| compound | theory | remark | n (λ = 1550 nm) |
|---|---|---|---|
| amorphous As18S82 | r2SCAN with HSE06's shift | a learned potential made the glass | 2.216 |
| a-Ge–Sb–Te (20 at.% Ge, 49 at.% Sb and 31 at.% Te) | r2SCAN with HSE06's shift | a learned potential made the glass | 5.728 |
| amorphous As42Se35Te23 | r2SCAN with HSE06's shift | a learned potential made the glass | 3.386 |
| a-Ge–Si–Sb–Te (22 at.% Ge, 9 at.% Si, 5 at.% Sb and 64 at.% Te) | r2SCAN with HSE06's shift | a learned potential made the glass | 4.206 |
| a-In–Ge–Te–Se (18 at.% In, 23 at.% Ge, 7 at.% Te and 52 at.% Se) | r2SCAN with HSE06's shift | a learned potential made the glass | 3.037 |
| amorphous Ge31Sb11Te58 | r2SCAN with HSE06's shift | a learned potential made the glass | 4.810 |
| a-Ge–Sb–Te (40 at.% Ge, 8 at.% Sb and 52 at.% Te) | r2SCAN with HSE06's shift | a learned potential made the glass | 4.879 |
| a-Ge–Sb–Te–Se (7 at.% Ge, 53 at.% Sb, 13 at.% Te and 27 at.% Se) | r2SCAN with HSE06's shift | a learned potential made the glass | 4.995 |